Calculated properties

ordered Sn0.125Si0.375Ge0.5 (#160); BLYP; DOS near EF (about ±0.2 eV) 0.052 states/eV per atom
fluorite-type CoSi2 (Fm-3m); r2SCAN; DOS near EF (about ±0.2 eV) 0.325 states/eV per atom; Fermi velocity averaged over the Fermi surface 7.856 10⁵ m/s; direction-averaged Drude plasma frequency 6.537 eV; product of resistivity and electron mean free path, averaged over directions 9.377 10⁻¹⁶ Ω m² [experimental value: plasma energy 5.8 eV (optical)]
Al1 B3 N3 P1 (#160); r²SCAN-L; DOS near EF (about ±0.2 eV) 0.057 states/eV per atom
Li1 Ni2 P2 (#139), (001) plane strained biaxially by +4.5%; SG4; DOS near EF (about ±0.2 eV) 0.502 states/eV per atom; E(ε) − E(0) 28.71 meV/atom; average of the two in-plane principal stresses (tension taken as positive) 7.757 GPa
Ir6 Nb1 W1 (#187); r2SCAN; DOS near EF (about ±0.2 eV) 0.431 states/eV per atom
TaSc2Ru3 (P4/mmm); vdW-DF3-opt1; DOS near EF (about ±0.2 eV) 0.297 states/eV per atom
TiNiCoAl (F-43m); LDA; DOS near EF (about ±0.2 eV) 0.890 states/eV per atom; Fermi velocity averaged over the Fermi surface 2.687 10⁵ m/s
P1 Pd5 Si1 (#123); r2SCAN; DOS near EF (about ±0.2 eV) 0.442 states/eV per atom
Ti5 Zn1 (#123); HSE06; DOS near EF (about ±0.2 eV) 0.843 states/eV per atom
Ni5 Pt1 Sn2 (#139); r2SCAN (remark: doubtful: the average over energy may be far from the value at the Fermi level itself, and can even change the other way); DOS near EF (about ±0.2 eV) 0.540 states/eV per atom
Ge2 La2 Nb1 Ti1 (#115), (001) plane strained biaxially by +2%; TM (remark: doubtful: the cell isn't fully relaxed); DOS near EF (about ±0.2 eV) 1.083 states/eV per atom; E(ε) − E(0) 7.320 meV/atom; average of the two in-plane principal stresses (tension taken as positive) 2.137 GPa
Ga5 N4 Sb1 (#8); vdW-DF2 (remark: doubtful); DOS near EF (about ±0.2 eV) 0.105 states/eV per atom